Relaxed structures from a DFT study of Fe on Al's site at the threading mixed (a+c) dislocation in AlN (P63mc)

They can include metastable forms and reference structures, such as a clean host or a free molecule. Learned potentials proposed many of the starting structures, and made any amorphous part.

The defect in the dipole's cell (Al335FeN336, net moment 5 μB), relaxed in r2SCAN:
672
Lattice="18.421 -18.8895 1.8583 18.7425 18.8895 -2.6399 0 0 9.9566" pbc="T T T"
N 22.892 11.661 -1.553
N 16.7 11.748 -1.478
N 19.829 11.767 -1.452
Al 27.489 7.235 -1.41
N 15.289 14.512 -1.376
Al 25.943 9.856 -1.273
N 18.45 14.434 -1.257
N 21.553 14.389 -1.288
Al 24.435 7.209 -1.084
Al 13.491 9.947 -1.146
Al 26.068 4.58 -1.044
Al 15.109 7.204 -0.999
Al 22.886 9.876 -1.005
Al 24.461 12.524 -1.026
N 20.376 17.102 -0.985
N 17.289 17.161 -0.98
Al 18.253 7.202 -0.884
Al 21.372 7.189 -0.912
Al 16.635 9.926 -0.944
Fe 19.781 9.895 -0.903
Al 15.132 12.663 -0.941
Al 27.891 2.032 -0.767
Al 16.833 4.508 -0.795
Al 19.959 4.514 -0.768
Al 23.039 4.514 -0.84
Al 18.285 12.615 -0.8
Al 21.41 12.584 -0.827
Al 34.483 0.983 -0.654
Al 31.4 1.25 -0.678
Al 24.849 1.849 -0.668
Al 18.684 1.816 -0.574
Al 21.771 1.816 -0.597
Al 16.938 15.343 -0.613
Al 20.057 15.288 -0.587
Al 29.573 -0.485 -0.517
Al 23.593 -0.88 -0.371
Al 26.663 -0.802 -0.376
N 31.872 4.676 -0.306
Al 18.89 18.012 -0.285
Al 25.461 -3.563 -0.095
Al 9.438 0.451 -0.073
Al 33.413 3.705 -0.098
N 30.387 -4.28 -0.01
N 7.095 4.415 -0.014
Al 28.65 -3.455 0.128
Al 6.546 0.776 0.051
Al 3.488 0.866 0.056
Al 27.193 -6.241 0.199
Al 13.181 -3.685 0.236
N 28.982 4.642 0.328
N 8.838 7.103 0.309
Al 5.429 3.537 0.387
N 10.376 4.271 0.484
N 27.44 7.25 0.47
N 10.408 9.922 0.468
Al 30.357 -6.123 0.556
N 8.717 -4.668 0.63
Al 8.62 3.433 0.603
N 25.899 9.882 0.612
Al 11.77 -6.375 0.709
Al 30.553 3.871 0.727
Al 7.197 6.209 0.704
N 11.966 7.119 0.659
N 7.173 -7.276 0.787
N 26.054 4.559 0.836
N 24.414 7.211 0.804
N 13.518 9.95 0.771
N 32.625 -1.582 0.896
Al 29.019 6.4 0.886
N 15.125 7.194 0.915
N 22.851 9.889 0.887
N 24.41 12.561 0.862
Al 10.259 -9.022 0.975
Al 10.273 -3.88 0.998
N 13.679 4.41 0.967
Al 10.364 6.125 1.048
N 18.267 7.208 1.019
N 21.366 7.2 0.984
Al 27.473 9.007 1.039
N 16.658 9.927 0.963
N 15.152 12.676 0.969
Al 32.219 -3.406 1.091
N 27.939 1.955 1.117
N 16.856 4.492 1.112
N 19.976 4.504 1.132
N 23.047 4.505 1.052
N 19.775 9.911 1.065
N 18.281 12.627 1.101
N 21.371 12.601 1.068
Al 8.745 -6.416 1.2
N 5.816 -4.574 1.16
N 31.421 1.39 1.218
N 24.875 1.822 1.231
Al 11.937 8.975 1.203
N 34.491 1.036 1.252
N 12.502 1.609 1.331
N 15.609 1.759 1.318
N 18.706 1.798 1.329
N 21.795 1.799 1.304
Al 25.982 6.347 1.307
N 20.009 15.322 1.314
N 16.901 15.363 1.291
N 29.551 -0.527 1.355
Al 27.623 3.745 1.391
Al 13.556 6.258 1.422
Al 24.41 8.985 1.368
Al 13.516 11.788 1.365
N 7.789 -1.97 1.495
N 20.531 -0.91 1.54
N 23.613 -0.902 1.528
N 26.672 -0.837 1.518
Al 12.162 3.437 1.544
Al 22.93 6.303 1.543
Al 15.071 9.024 1.462
Al 22.907 11.654 1.535
N 4.718 -1.833 1.598
N 11.319 -1.335 1.633
N 14.355 -0.999 1.638
N 17.444 -0.922 1.574
Al 34.251 -0.796 1.594
Al 24.617 3.631 1.644
Al 16.712 6.312 1.598
Al 19.838 6.311 1.633
Al 18.209 9.01 1.588
Al 21.339 8.986 1.558
Al 16.688 11.73 1.591
N 18.845 18.052 1.613
N 22.322 -14.388 1.71
N 19.205 -14.339 1.724
Al 7.379 -3.751 1.724
N 22.352 -3.62 1.745
Al 31.312 -0.507 1.746
Al 15.323 3.579 1.721
Al 19.824 11.703 1.655
Al 15.256 14.46 1.686
N 19.25 -3.617 1.762
N 25.486 -3.592 1.814
N 9.412 0.483 1.79
Al 18.453 3.611 1.779
Al 21.551 3.609 1.756
N 33.388 3.785 1.772
Al 18.432 14.399 1.815
Al 21.535 14.361 1.793
Al 18.831 -17.98 1.937
N 16.151 -14.27 1.88
N 20.934 -11.686 1.874
N 24.082 -11.734 1.935
N 22.553 -9.018 1.941
N 20.945 -6.317 1.884
N 24.071 -6.319 1.927
N 16.179 -3.637 1.869
N 6.555 0.817 1.941
Al 23.378 0.917 1.946
Al 26.479 0.997 1.885
Al 29.577 1.386 1.914
N 17.837 -11.644 1.972
N 19.434 -8.991 1.963
N 17.847 -6.31 1.966
Al 4.388 -3.641 1.974
N 28.671 -3.469 2.026
Al 14.129 0.831 2.013
N 3.506 0.896 1.955
Al 17.201 0.895 1.995
Al 20.287 0.904 1.981
Al 33.034 2.004 2.025
N 16.346 -8.98 2.133
N 25.698 -9.024 2.066
N 27.222 -6.256 2.109
N 13.155 -3.761 2.103
Al 17.273 17.122 2.095
Al 20.352 17.073 2.091
Al 20.729 -15.298 2.21
N 14.77 -11.609 2.246
N 14.782 -6.343 2.187
Al 19.024 -1.804 2.215
Al 22.109 -1.801 2.193
Al 25.202 -1.762 2.208
Al 28.296 -1.625 2.209
Al 11.172 0.52 2.177
Al 17.661 -15.259 2.289
Al 15.951 -1.827 2.287
Al 9.483 -1.486 2.331
Al 6.337 -1.019 2.274
Al 3.231 -0.925 2.327
N 5.451 3.572 2.294
Al 22.475 -12.617 2.426
N 13.27 -8.975 2.449
Al 20.822 -4.507 2.386
Al 23.943 -4.496 2.412
Al 12.9 -1.971 2.396
Al 19.375 -12.581 2.45
Al 20.987 -9.902 2.516
Al 19.41 -7.199 2.53
Al 22.512 -7.21 2.503
N 30.407 -6.129 2.479
Al 17.746 -4.507 2.459
N 8.633 3.436 2.492
N 30.416 3.708 2.498
Al 16.32 -12.536 2.639
Al 17.904 -9.879 2.62
Al 24.109 -9.928 2.562
Al 25.653 -7.192 2.611
N 11.718 -6.345 2.588
Al 27.122 -4.408 2.563
Al 8.189 1.592 2.648
N 7.225 6.226 2.614
N 11.728 -11.599 2.667
Al 16.349 -7.204 2.695
Al 14.722 -4.553 2.656
Al 5.105 1.742 2.652
Al 2.021 1.801 2.653
Al 27.248 -9.943 2.758
N 10.146 -3.664 2.769
Al 31.96 4.607 2.807
N 28.96 6.362 2.766
Al 14.843 -9.856 2.88
N 10.208 -8.997 2.856
Al 28.802 -7.115 2.872
N 27.426 8.981 2.923
Al 13.298 -12.485 3.037
Al 13.299 -7.21 3.011
N 32.165 -3.428 2.97
Al 7.099 4.376 3.049
N 10.419 6.126 2.97
N 8.689 -6.364 3.079
Al 11.705 -4.557 3.103
Al 30.428 -4.293 3.076
N 11.972 8.963 3.12
N 25.93 6.313 3.194
Al 11.791 -9.856 3.265
N 27.524 3.672 3.256
N 13.584 6.243 3.332
N 24.372 8.968 3.256
N 13.542 11.795 3.282
Al 10.264 -7.25 3.449
N 12.143 3.448 3.436
Al 29.092 4.618 3.445
N 22.891 6.279 3.437
Al 8.809 7.09 3.369
N 15.09 9.021 3.372
N 22.891 11.659 3.424
N 34.217 -0.761 3.486
N 24.554 3.59 3.536
N 16.708 6.298 3.503
N 19.815 6.293 3.532
N 18.211 9.01 3.491
N 21.316 8.981 3.453
Al 10.381 9.916 3.529
N 16.701 11.747 3.499
N 7.28 -3.667 3.59
N 31.293 -0.523 3.617
N 15.301 3.559 3.627
Al 10.422 4.298 3.569
Al 27.488 7.235 3.568
N 19.826 11.707 3.553
N 15.29 14.51 3.602
Al 8.834 -4.627 3.747
N 18.419 3.586 3.682
N 21.504 3.578 3.655
Al 11.949 7.128 3.719
Al 25.938 9.855 3.705
N 18.455 14.426 3.719
N 21.548 14.382 3.688
N 18.846 -17.946 3.838
N 23.33 0.878 3.847
N 26.431 0.951 3.787
N 29.533 1.328 3.803
Al 13.496 9.946 3.832
Al 7.218 -7.258 3.885
N 4.32 -3.599 3.866
N 14.103 0.796 3.908
N 17.165 0.861 3.895
N 20.244 0.87 3.882
N 33.022 2.052 3.905
Al 26.068 4.58 3.934
Al 24.434 7.21 3.896
Al 32.627 -1.65 3.967
Al 13.656 4.452 4.028
Al 15.11 7.205 3.981
Al 16.647 9.925 4.033
Al 22.877 9.875 3.973
Al 24.458 12.522 3.953
Al 15.134 12.662 4.038
N 20.376 17.1 3.994
N 17.291 17.158 3.998
N 20.746 -15.269 4.112
N 18.983 -1.838 4.115
N 22.072 -1.834 4.095
N 25.169 -1.801 4.11
N 28.257 -1.685 4.105
N 11.154 0.551 4.053
Al 23.038 4.519 4.137
Al 18.257 7.21 4.091
Al 21.367 7.198 4.064
Al 19.783 9.898 4.074
Al 21.404 12.575 4.148
N 17.666 -15.226 4.185
N 15.91 -1.865 4.183
N 9.426 -1.382 4.233
N 6.279 -0.966 4.177
N 3.178 -0.88 4.228
Al 27.89 2.032 4.212
Al 16.835 4.513 4.182
Al 19.959 4.517 4.211
Al 18.291 12.607 4.175
N 19.374 -12.56 4.347
N 22.488 -12.594 4.329
Al 5.829 -4.598 4.258
N 20.793 -4.529 4.286
N 23.928 -4.518 4.32
N 12.881 -2.025 4.276
Al 34.482 0.984 4.324
Al 31.4 1.251 4.3
Al 24.849 1.85 4.31
N 20.982 -9.893 4.416
N 19.386 -7.207 4.426
N 22.504 -7.217 4.407
N 17.704 -4.535 4.353
Al 12.504 1.674 4.401
Al 15.592 1.79 4.392
Al 18.684 1.817 4.404
Al 21.771 1.818 4.382
Al 16.942 15.338 4.364
Al 20.058 15.286 4.392
N 16.304 -12.511 4.526
N 17.883 -9.871 4.513
N 24.12 -9.923 4.47
N 25.663 -7.204 4.524
N 14.661 -4.588 4.54
N 27.121 -4.442 4.479
Al 29.573 -0.485 4.462
N 8.138 1.655 4.539
Al 17.363 -17.037 4.565
N 16.306 -7.216 4.584
Al 7.737 -2.045 4.593
Al 20.51 -0.892 4.617
Al 23.593 -0.88 4.607
Al 26.663 -0.802 4.602
N 1.977 1.844 4.552
N 5.064 1.788 4.552
N 27.276 -9.953 4.675
Al 4.687 -1.868 4.676
Al 11.289 -1.215 4.728
Al 14.341 -0.956 4.713
Al 17.427 -0.897 4.651
N 31.872 4.677 4.673
Al 18.891 18.011 4.693
Al 19.243 -14.372 4.806
Al 22.343 -14.417 4.784
N 14.804 -9.861 4.766
N 28.834 -7.133 4.791
Al 19.238 -3.598 4.84
Al 22.333 -3.6 4.819
N 13.253 -12.501 4.915
N 13.243 -7.237 4.895
Al 25.462 -3.563 4.884
Al 9.438 0.451 4.905
Al 33.413 3.705 4.88
Al 16.211 -14.309 4.973
Al 20.949 -11.698 4.952
Al 24.077 -11.746 5.003
Al 19.445 -8.989 5.044
Al 22.548 -9.015 5.016
Al 17.853 -6.296 5.05
Al 20.938 -6.304 4.961
Al 24.054 -6.304 4.999
N 11.622 -4.636 4.972
N 30.387 -4.281 4.968
Al 16.178 -3.61 4.953
Al 6.547 0.776 5.029
Al 3.487 0.867 5.035
N 7.095 4.415 4.964
Al 17.872 -11.659 5.059
N 11.743 -9.878 5.147
Al 25.678 -9.023 5.133
Al 28.65 -3.456 5.106
Al 16.373 -8.978 5.222
Al 27.194 -6.241 5.177
Al 13.181 -3.685 5.214
Al 14.826 -11.63 5.339
N 10.206 -7.28 5.329
Al 14.803 -6.323 5.281
N 28.982 4.642 5.306
N 8.838 7.103 5.287
Al 5.429 3.537 5.365
N 27.44 7.25 5.448
N 10.408 9.922 5.446
Al 13.314 -8.987 5.543
Al 30.358 -6.124 5.534
N 10.376 4.271 5.462
N 8.716 -4.669 5.609
Al 8.62 3.433 5.581
N 11.966 7.118 5.637
N 25.899 9.881 5.59
Al 11.769 -6.376 5.687
Al 30.553 3.871 5.705
Al 7.197 6.209 5.683
N 13.518 9.949 5.749
Al 11.788 -11.626 5.765
N 7.171 -7.276 5.766
N 26.054 4.559 5.815
N 24.414 7.211 5.783
N 24.411 12.561 5.84
N 32.626 -1.583 5.874
N 13.679 4.41 5.946
Al 29.019 6.4 5.864
N 15.126 7.194 5.894
N 16.656 9.93 5.938
N 22.854 9.891 5.862
N 15.151 12.676 5.948
Al 10.258 -9.022 5.954
Al 10.272 -3.881 5.977
N 23.047 4.504 6.03
Al 10.364 6.125 6.026
N 18.269 7.202 5.992
N 21.365 7.194 5.956
Al 27.473 9.007 6.017
N 19.777 9.904 5.98
N 21.374 12.599 6.041
N 5.815 -4.575 6.139
Al 32.22 -3.407 6.069
N 27.939 1.955 6.095
N 16.855 4.492 6.09
N 19.976 4.502 6.111
N 18.278 12.624 6.075
Al 8.743 -6.418 6.178
N 34.492 1.035 6.23
N 31.421 1.389 6.197
N 24.875 1.821 6.209
Al 11.937 8.975 6.181
N 29.551 -0.527 6.333
N 12.503 1.609 6.31
N 15.609 1.759 6.296
N 18.706 1.797 6.307
N 21.795 1.799 6.282
Al 25.982 6.346 6.286
Al 24.41 8.986 6.347
Al 13.516 11.787 6.343
N 20.009 15.319 6.293
N 16.903 15.361 6.269
Al 27.623 3.745 6.37
Al 13.556 6.258 6.4
Al 15.072 9.024 6.441
N 17.32 -16.995 6.462
N 7.789 -1.971 6.473
N 20.531 -0.911 6.518
N 23.613 -0.902 6.506
N 26.672 -0.837 6.496
Al 12.162 3.437 6.523
Al 22.929 6.303 6.522
Al 18.212 9.01 6.545
Al 21.336 8.986 6.513
Al 22.908 11.654 6.513
N 4.717 -1.836 6.576
N 11.319 -1.334 6.611
N 14.355 -0.999 6.616
N 17.444 -0.922 6.552
Al 34.252 -0.798 6.572
Al 24.617 3.631 6.622
Al 16.713 6.312 6.578
Al 19.839 6.309 6.612
Al 16.687 11.73 6.569
Al 19.824 11.694 6.612
N 18.846 18.051 6.591
N 22.322 -14.387 6.688
N 19.205 -14.339 6.702
Al 7.378 -3.752 6.702
N 19.25 -3.617 6.74
N 22.352 -3.62 6.723
Al 31.313 -0.508 6.725
Al 15.323 3.579 6.699
Al 21.552 3.609 6.734
Al 15.257 14.461 6.664
N 16.179 -3.637 6.847
N 25.486 -3.592 6.792
N 9.412 0.483 6.768
Al 18.452 3.611 6.757
N 33.388 3.784 6.751
Al 18.433 14.395 6.795
Al 21.535 14.358 6.773
Al 18.831 -17.98 6.915
N 16.151 -14.27 6.859
N 20.934 -11.686 6.852
N 24.082 -11.734 6.913
N 19.434 -8.991 6.941
N 22.553 -9.018 6.92
N 17.847 -6.31 6.944
N 20.945 -6.317 6.862
N 24.071 -6.319 6.905
N 6.555 0.816 6.919
N 3.506 0.896 6.933
Al 23.379 0.916 6.924
Al 26.479 0.997 6.863
Al 29.577 1.386 6.892
N 17.837 -11.644 6.95
N 25.698 -9.024 7.044
Al 4.385 -3.645 6.951
N 28.671 -3.469 7.004
Al 14.129 0.831 6.991
Al 17.201 0.895 6.973
Al 20.287 0.904 6.959
Al 33.035 2.004 7.003
N 16.346 -8.98 7.111
N 27.222 -6.256 7.087
N 13.155 -3.761 7.081
Al 17.273 17.121 7.073
Al 20.352 17.072 7.069
Al 20.729 -15.297 7.188
N 14.77 -11.608 7.224
N 14.782 -6.343 7.166
Al 19.024 -1.804 7.194
Al 22.109 -1.801 7.172
Al 25.202 -1.762 7.186
Al 28.296 -1.626 7.188
Al 11.172 0.52 7.156
Al 17.661 -15.259 7.268
Al 15.951 -1.827 7.265
Al 9.483 -1.488 7.309
Al 6.336 -1.02 7.253
Al 3.232 -0.926 7.306
N 5.451 3.572 7.272
Al 19.375 -12.581 7.429
Al 22.475 -12.617 7.404
N 13.27 -8.975 7.427
Al 17.746 -4.507 7.437
Al 20.822 -4.507 7.364
Al 23.943 -4.496 7.39
Al 12.9 -1.971 7.375
Al 20.987 -9.902 7.494
Al 24.109 -9.928 7.54
Al 19.41 -7.199 7.508
Al 22.512 -7.21 7.481
N 30.407 -6.129 7.457
Al 27.122 -4.408 7.541
N 8.633 3.436 7.471
N 30.417 3.708 7.476
Al 16.32 -12.536 7.618
N 11.728 -11.599 7.645
Al 17.904 -9.879 7.599
Al 25.653 -7.192 7.589
N 11.718 -6.345 7.566
Al 14.722 -4.553 7.634
Al 8.188 1.592 7.626
Al 5.105 1.741 7.63
Al 2.022 1.801 7.631
N 7.225 6.226 7.592
Al 27.248 -9.943 7.736
Al 16.349 -7.204 7.674
N 10.146 -3.664 7.747
N 28.96 6.362 7.745
N 10.208 -8.998 7.834
Al 31.96 4.607 7.785
Al 14.843 -9.856 7.858
Al 28.801 -7.115 7.851
N 32.165 -3.428 7.948
N 10.419 6.126 7.948
N 27.429 8.981 7.9
Al 13.298 -12.485 8.015
Al 13.299 -7.21 7.99
Al 7.099 4.375 8.027
N 8.69 -6.364 8.058
Al 11.706 -4.557 8.081
Al 30.428 -4.293 8.054
N 11.969 8.963 8.098
Al 11.791 -9.856 8.243
N 27.525 3.672 8.235
N 25.931 6.312 8.172
N 24.382 8.969 8.235
N 13.582 6.242 8.311
Al 8.808 7.09 8.347
N 13.541 11.795 8.26
Al 10.264 -7.25 8.427
N 12.143 3.448 8.415
Al 29.093 4.618 8.423
N 22.894 6.272 8.417
N 15.08 9.021 8.351
N 18.157 8.979 8.439
N 21.365 8.951 8.4
N 34.217 -0.763 8.464
N 24.555 3.588 8.514
Al 10.422 4.298 8.547
N 16.705 6.289 8.483
N 19.815 6.291 8.514
Al 10.379 9.916 8.507
N 7.28 -3.667 8.568
N 31.293 -0.523 8.595
N 15.299 3.556 8.606
N 21.505 3.576 8.633
Al 8.834 -4.627 8.725
N 18.418 3.584 8.661
Al 11.948 7.128 8.697
N 18.846 -17.947 8.816
N 4.319 -3.6 8.843
N 23.33 0.877 8.825
N 26.431 0.95 8.765
N 29.534 1.328 8.781
Al 7.219 -7.259 8.863
Al 32.627 -1.65 8.945
N 14.102 0.795 8.886
N 17.165 0.861 8.873
N 20.244 0.87 8.86
N 33.022 2.052 8.883
N 11.154 0.551 9.031
Al 13.656 4.452 9.006
N 20.746 -15.27 9.091
N 18.983 -1.838 9.093
N 22.072 -1.835 9.073
N 25.169 -1.801 9.088
N 28.257 -1.685 9.083
N 17.666 -15.226 9.163
Al 5.829 -4.598 9.235
N 15.91 -1.866 9.161
N 9.426 -1.383 9.212
N 6.279 -0.966 9.155
N 3.178 -0.88 9.206
N 19.374 -12.56 9.325
N 22.488 -12.594 9.307
N 17.704 -4.535 9.331
N 20.793 -4.529 9.264
N 23.928 -4.518 9.298
N 12.881 -2.026 9.254
N 20.982 -9.893 9.394
N 24.119 -9.923 9.448
N 19.386 -7.207 9.405
N 22.504 -7.217 9.385
Al 12.503 1.673 9.38
Al 15.592 1.788 9.37
Al 17.363 -17.038 9.543
N 16.304 -12.512 9.504
N 17.883 -9.871 9.491
N 25.663 -7.204 9.503
N 14.661 -4.588 9.519
N 27.121 -4.442 9.458
N 8.138 1.654 9.517
N 1.977 1.843 9.531
N 5.064 1.788 9.53
N 16.306 -7.216 9.563
Al 7.737 -2.045 9.571
Al 17.427 -0.898 9.63
Al 20.51 -0.892 9.596
N 27.275 -9.953 9.653
N 14.805 -9.861 9.744
Al 4.687 -1.869 9.653
Al 11.289 -1.215 9.706
Al 14.341 -0.957 9.692
Al 19.243 -14.372 9.784
Al 22.343 -14.417 9.762
N 28.833 -7.133 9.769
Al 19.237 -3.598 9.819
Al 22.332 -3.601 9.797
N 13.254 -12.501 9.893
Al 20.949 -11.698 9.931
N 13.243 -7.237 9.874
Al 20.938 -6.304 9.94
Al 16.178 -3.61 9.932
Al 16.212 -14.31 9.952
Al 17.873 -11.659 10.037
Al 24.077 -11.746 9.982
Al 19.445 -8.989 10.022
Al 22.548 -9.015 9.994
Al 17.853 -6.296 10.028
Al 24.054 -6.304 9.978
N 11.622 -4.636 9.95
N 11.745 -9.879 10.125
Al 25.678 -9.023 10.111
Al 16.374 -8.978 10.2
Al 14.826 -11.63 10.318
N 10.207 -7.28 10.307
Al 14.803 -6.323 10.26
Al 13.315 -8.987 10.522
Al 11.789 -11.626 10.743
N 17.321 -16.996 11.441
